Simulation summary

| Crystal | System | Method | Remark | Result |
|---|---|---|---|---|
| CH3CH(CH3)O adsorbate on Ir(111) | - | RPBE//rev-vdW-DF2 | the same calculation in rev-vdW-DF2 missed its lab check | formation energy w.r.t. CH4(g) + H2O(g) + H2(g) 3.33 eV |
| interstitial O in amorphous In-Ga oxide (In:Ga = 1:5) | at a site where it rests at charge 0 as a peroxide ion, with O bonded to Ga at 1.88 Å, In at 2.13 Å, and O bonded to Ga at 1.86 Å, Fermi level at the conduction band minimum, against ½O2 | HISS | a learned potential made the glass; not checked against measurements, and a related check on crystals missed; a single hole may be bound too weakly; one site in one model | E_form, charge state -1 -0.40 eV |
| adsorbed Al atom on AlF-precovered Rh(111), AlF precoverage 11.9 × 10¹⁴ cm⁻² | lateral cell area: 1.01 nm² | optB88-vdW//rev-vdW-DF2 | the same calculation in rev-vdW-DF2 missed its lab check on clean surfaces; the layer rearranges into a higher form than its reference, and a lower one may exist; the search may have missed a lower arrangement of the layer | formation energy, Al(s) reference 1.21 eV; coverage-induced change in adsorption energy from the clean surface (positive if weaker) 2.39 eV |
| CH3N(C)CH2 adsorbed on Mo(110) | - | rev-vdW-DF2 | this method missed its lab check | formation energy w.r.t. CH4(g) + NH3(g) + H2(g) 2.27 eV |
| Ru(Me-amd)2(CO) adsorbed on Al-terminated RuAl(100) | Me-amd: N,N'-dimethylacetamidinate | RPBE//rev-vdW-DF2 | the same calculation in rev-vdW-DF2 missed its lab check | formation energy w.r.t. Ru(s) + CH4(g) + NH3(g) + H2O(g) + H2(g) 11.11 eV |
| Cu(acac) adsorbed on Al-terminated θ-CuAl2(001) | acac: acetylacetonate | optB88-vdW//rev-vdW-DF2 | the same calculation in rev-vdW-DF2 missed its lab check; the surface itself rearranges | formation energy referenced to solid Cu and gas-phase CH4, H2O and H2 2.75 eV |
| one added water molecule (whole or as two hydroxyls) in amorphous In-Zn oxide (In:Zn = 2:1) | at a site beside a void where it rests at charge 0 as two hydroxyls, with O bonded to In at 2.19 Å, In at 2.22 Å, In at 2.29 Å, and O bonded to In at 2.14 Å, In at 2.22 Å, In at 2.50 Å, Fermi level at the conduction band minimum, against water vapour | HSE06 | a learned potential made the glass; not checked against measurements, and a related check on crystals missed; without dispersion; one site in one model | E_form, charge state 0 -0.63 eV |
| Ti(C2H4)I3 on Al-terminated Al3Ti(110) | - | RPBE//rev-vdW-DF2 | the same calculation in rev-vdW-DF2 missed its lab check; some starts fell apart, so it may be short-lived | formation energy referenced to solid Ti and gas-phase CH4, HI and H2 -1.95 eV |